rock-salt TiC by AM05 -> formation energy per atom -0.88 eV atom⁻¹; vs measured: formation enthalpy = -184.1 kJ/mol (298.15 K, oxygen bomb calorimetry)